formula, case, theory, remark, result
near-interface oxygen vacancy with H and F added to it in the a-SiO2/a-InGaZnO4 stack (model 2), 0.5 Å into the amorphous InGaZnO4 from interface 2, HSE, one site in one model; the defect moves or rebonds away from this site; a lower structure may be missing; not checked against measurements, binding energy (positive if bound) relative to a free H atom and a free F atom (charge +2 before and after) 7.39 eV; binding energy (positive if bound) relative to a free H atom and a free F atom (Fermi level at the VBM of amorphous InGaZnO4) 7.39 eV; binding energy (positive if bound) relative to a free H atom and a free F atom (Fermi level at mid-gap of amorphous InGaZnO4) 7.39 eV; binding energy (positive if bound) relative to a free H atom and a free F atom (Fermi level at the CBM of amorphous InGaZnO4) 7.39 eV
O vacancy with added H and F near the interface of amorphous Al2O3 on bixbyite In2O3(001), 0.1 Å into the amorphous Al2O3 from interface 1, r²SCAN, one site in one model; a nearby site is lower; a lower state of another sort isn't counted; a lower structure may be missing; not checked against measurements, binding energy (positive if bound) relative to a free H atom and a free F atom (charge +2 before and after) 8.32 eV; binding energy (positive if bound) relative to a free H atom and a free F atom (Fermi level at the VBM of bixbyite In2O3) 8.32 eV; binding energy (positive if bound) relative to a free H atom and a free F atom (Fermi level at mid-gap of bixbyite In2O3) 8.32 eV; binding energy (positive if bound) relative to a free H atom and a free F atom (Fermi level at the CBM of bixbyite In2O3) 8.32 eV
O vacancy with added H and F near the interface of amorphous HfO2 on amorphous InGa3Zn2O8, 0.2 Å into the amorphous HfO2 from interface 1, HSE, one site in one model; includes a wider rearrangement of the stack; a lower structure may be missing; not checked against measurements, binding energy (positive if bound) relative to a free H atom and a free F atom (charge +2 before and after) 7.27 eV; binding energy (positive if bound) relative to a free H atom and a free F atom (Fermi level at the VBM of amorphous InGa3Zn2O8) 7.27 eV; binding energy (positive if bound) relative to a free H atom and a free F atom (Fermi level at mid-gap of amorphous InGa3Zn2O8) 7.27 eV; binding energy (positive if bound) relative to a free H atom and a free F atom (Fermi level at the CBM of amorphous InGa3Zn2O8) 7.27 eV
O vacancy with added H and F near the interface of amorphous Al2O3 on amorphous InGaZnO4, 2.4 Å into the amorphous InGaZnO4 from interface 1, HISS, one site in one model; not checked against measurements, binding energy (positive if bound) relative to a free H atom and a free F atom (charge 0 before and after) 7.76 eV; binding energy (positive if bound) relative to a free H atom and a free F atom (Fermi level at the CBM of amorphous InGaZnO4) 8.29 eV
O vacancy with added H and F near the interface of amorphous Al2O3 on amorphous InGaZn4O7, 0.1 Å into the amorphous Al2O3 from interface 1, r²SCAN, one site in one model; a nearby site is lower; a lower state of another sort isn't counted; a lower structure may be missing; not checked against measurements, binding energy (positive if bound) relative to a free H atom and a free F atom (charge +2 before and after) 8.78 eV; binding energy (positive if bound) relative to a free H atom and a free F atom (Fermi level at the VBM of amorphous InGaZn4O7) 8.78 eV; binding energy (positive if bound) relative to a free H atom and a free F atom (Fermi level at mid-gap of amorphous InGaZn4O7) 8.78 eV; binding energy (positive if bound) relative to a free H atom and a free F atom (Fermi level at the CBM of amorphous InGaZn4O7) 8.78 eV
O vacancy with added H and F near the interface of amorphous HfO2 on amorphous InGaZn4O7, 0.6 Å into the amorphous InGaZn4O7 from interface 1, r²SCAN, one site in one model; a nearby site is lower; a lower state of another sort isn't counted; includes a wider rearrangement of the stack; a lower structure may be missing; not checked against measurements, binding energy (positive if bound) relative to a free H atom and a free F atom (charge +2 before and after) 8.40 eV; binding energy (positive if bound) relative to a free H atom and a free F atom (Fermi level at the VBM of amorphous InGaZn4O7) 8.40 eV; binding energy (positive if bound) relative to a free H atom and a free F atom (Fermi level at mid-gap of amorphous InGaZn4O7) 8.40 eV; binding energy (positive if bound) relative to a free H atom and a free F atom (Fermi level at the CBM of amorphous InGaZn4O7) 8.40 eV